DFT results

* intermetallic TcCo5In2 [I4/mmm]: r²SCAN largest atomic moment 2.29 μB, magnetisation 1.01 T, size of the spin polarisation at Fermi level 25 %, lead of parallel spins over the best other order 23 meV per magnetic atom
* Pb4CrSn11Te16 (lead chromium tin telluride) [I4/mmm]: r²SCAN+rVV10 largest atomic moment 3.94 μB, magnetisation 0.05 T, size of the spin polarisation at Fermi level 96 %, lead of parallel spins over the best other order 6 meV per magnetic atom
* Co16GeSi15 [Fm-3m]: r²SCAN largest atomic moment 0.98 μB, magnetisation 0.51 T, size of the spin polarisation at Fermi level 9 %, lead of parallel spins over the best other order 63 meV per magnetic atom
* (H3O)4HfRuF12 [P-1]: r²SCAN+rVV10 (remark: the magnetic order is undecided) largest atomic moment 1.16 μB, magnetisation 0.08 T
* Co3P (cobalt phosphide) [I-4]: r²SCAN largest atomic moment 1.81 μB, magnetisation 1.03 T, size of the spin polarisation at Fermi level 51 %, lead of parallel spins over the best other order 49 meV per magnetic atom
* CrGe15Se8Te8 [P1]: r²SCANh largest atomic moment 3.61 μB, magnetisation 0.06 T
* Ag2NiF4 (silver nickel fluoride) [P21/c]: r²SCAN largest atomic moment 1.70 μB, magnetisation 0.00 T, lead of parallel spins over the best other order -35 meV per magnetic atom
* MnGaGe (manganese gallium germanide) [P4/nmm]: r²SCAN+rVV10 largest atomic moment 3.19 μB, magnetisation 0.00 T, size of the spin polarisation at Fermi level 0.00 %, lead of parallel spins over the best other order -15 meV per magnetic atom; vs experiment: ordered moment 1.66 μB (Cu2Sb type, for Mn, M(I) site), saturation magnetisation 0.417 T (293 K)
* intermetallic Tm2Mn2Co15 [R-3m]: r²SCAN (remark: 4f moments left out) largest atomic moment 3.47 μB, magnetisation 1.52 T, size of the spin polarisation at Fermi level 49 %, lead of parallel spins over the best other order 113 meV per magnetic atom
* Pd2MnAl [I4/mmm]: PBEsol (remark: the magnetic order is undecided) largest atomic moment 3.72 μB, magnetisation 0.00 T, size of the spin polarisation at Fermi level 0.00 %, lead of parallel spins over the best other order -3 meV per magnetic atom; vs experiment: Pd2MnAl (phase not stated): ordered moment 4.4 μB (for Mn, disordered, neutron diffraction)
* CuBe31O32 (copper beryllium oxide) [Fmm2]: r²SCAN (remark: the magnetic order is undecided) largest atomic moment 0.67 μB, magnetisation 0.03 T, lead of parallel spins over the best other order 0.0 meV per magnetic atom
* MnNi3Ge2 (manganese nickel germanide) [P63/mmc]: r²SCAN+rVV10 largest atomic moment 3.81 μB, magnetisation 0.00 T, size of the spin polarisation at Fermi level 0.00 %, lead of parallel spins over the best other order -19 meV per magnetic atom
* Cu8Ga7MoO16 (copper gallium molybdenum oxide) [P1]: r²SCANh (remark: the magnetic order is undecided) largest atomic moment 1.13 μB, magnetisation 0.09 T, lead of parallel spins over the best other order -4 meV per magnetic atom
* intermetallic Ti47CrIn16 [Cm]: r²SCAN largest atomic moment 3.37 μB, magnetisation 0.02 T, size of the spin polarisation at Fermi level 1 %, lead of parallel spins over the best other order 177 meV per magnetic atom
* intermetallic YFe2 [P63/mmc]: r²SCAN largest atomic moment 2.66 μB, magnetisation 0.89 T, size of the spin polarisation at Fermi level 66 %, lead of parallel spins over the best other order 16 meV per magnetic atom; vs experiment: YFe2 (Fd-3m): saturation moment per atom 0.967 μB (0 K); YFe2 (MgCu2 type, Fd-3m): ordered moment 1.77 μB (for Fe)
* intermetallic MnZn8 [I4/mmm]: r²SCAN largest atomic moment 3.69 μB, magnetisation 0.00 T, size of the spin polarisation at Fermi level 0.00 %, lead of parallel spins over the best other order -11 meV per magnetic atom
* Pd8TcSe15 [P1]: r²SCAN+rVV10 (remark: the magnetic order is undecided) largest atomic moment 2.38 μB, magnetisation 0.07 T, lead of parallel spins over the best other order 0.0 meV per magnetic atom
* TiCo4Al3 [I4/mmm]: r²SCAN largest atomic moment 0.85 μB, magnetisation 0.00 T, size of the spin polarisation at Fermi level 0.00 %, lead of parallel spins over the best other order -33 meV per magnetic atom
* As7Bi24OsS48 [P1]: r²SCAN+rVV10 (remark: the magnetic order is undecided) largest atomic moment 0.44 μB, magnetisation 0.01 T, lead of parallel spins over the best other order 0.0 meV per magnetic atom
* MgV5O10 (magnesium vanadium oxide) [P1]: r²SCAN+U+rVV10 largest atomic moment 1.45 μB, magnetisation 0.47 T, lead of parallel spins over the best other order 3 meV per magnetic atom
* S27Sb17 [P1]: r²SCAN+rVV10 (remark: the magnetic order is undecided) largest atomic moment 0.15 μB, magnetisation 0.01 T, size of the spin polarisation at Fermi level 10 %
* Mn3Ni9In3Al [Pm-3m]: r²SCAN largest atomic moment 3.74 μB, magnetisation 0.87 T, size of the spin polarisation at Fermi level 49 %
* intermetallic Gd2Ni2Sn [Immm]: r²SCAN+rVV10 largest atomic moment 7.19 μB, magnetisation 1.70 T, size of the spin polarisation at Fermi level 37 %, lead of parallel spins over the best other order 10 meV per magnetic atom
* intermetallic V2Cu [P21/m]: r²SCAN largest atomic moment 1.02 μB, magnetisation 0.00 T, size of the spin polarisation at Fermi level 0.00 %, lead of parallel spins over the best other order -38 meV per magnetic atom